Q: What does r2SCAN+rVV10 give for Am₂Se₂S (space group No. 63)?
A: The formation energy is -1.9 eV/atom.

Task: estimate the r2SCAN meta-GGA result for WMoIrPt (space group Pmmm).
Answer: formation energy -0.3 eV/atom

Q: What does r2SCAN meta-GGA give for MgIr₂Si₂ (space group No. 139)?
A: The formation energy is -0.7 eV/atom.

Q: What does r2SCAN meta-GGA give for Ba₅Pd₂O₉ (space group No. 150)?
A: The formation energy is -2.1 eV/atom.

Q: What does r2SCAN+rVV10 give for Ca3La3YS8 (space group R-3m)?
A: The formation energy is -2.4 eV/atom.

Q: What does r2SCAN meta-GGA give for Ba₂MgRh₄Sb₃ (space group No. 115)?
A: The formation energy is -0.7 eV/atom.

Q: What does r2SCAN meta-GGA give for Pd3Pt (space group Cmmm)?
A: The formation energy is 0.0 eV/atom.

Task: estimate the r2SCAN meta-GGA result for LiTl₃Mo₂O₈ (space group No. 186).
Answer: formation energy -1.8 eV/atom

Task: estimate the r2SCAN meta-GGA result for Ta4Nb3Co6 (space group R-3m).
Answer: formation energy -0.1 eV/atom

Q: What does r2SCAN meta-GGA give for Sr₃MgPt₃ (space group No. 63)?
A: The formation energy is -0.9 eV/atom.

Task: estimate the r2SCAN meta-GGA result for YCo₄Si (space group No. 65).
Answer: formation energy -0.3 eV/atom

Q: What does r2SCAN meta-GGA give for SrPt2Zn5 (space group Immm)?
A: The formation energy is -0.5 eV/atom.